Simulation summary

Calculations on a surface Rh atom (bonded to 9 Rh, and to C and Cr of the adsorbate; level with the adsorbate-free surface's top heavy atom; one of 3 alike) beside reacted Cr(CO)6 (split into C4CrO4 (on Rh) and 2 × CO (on Rh)) on clean (111) surface of rhodium (at a coverage of 1.01/nm²) with r2SCAN+rVV10 (remark: other products may be lower) yield a d_min(Rh–Rh) of 2.61 Å, a largest bond length d(Rh–Rh) of 2.90 Å, a r(Rh_surf–C_ads) of 2.08 Å and a r(Rh_surf–Cr_ads) of 2.43 Å.